Simulation summary

formula & space group & system & theory & remark & average electron effective mass [mₑ] \\
\hline
Cd$_{3}$Zn$_{2}$STe$_{4}$ & Cm & at 2 GPa & DFT-LDA & - & 0.07 \\
Sr$_{3}$Sc$_{2}$O$_{6}$ & I4/mmm & +4.5% shear strain between [100] and [001] & DFT (PBEsol) & - & 1.31 \\
Zn$_{2}$HgS$_{2}$Te & I-4m2 & - & HSE06 hybrid DFT & - & 0.13 \\
In$_{3}$GaTe$_{2}$Se$_{2}$ & R3m & - & r²SCAN+D3(BJ) & doubtful: the gap is so narrow that the bands may be inverted & 0.13 \\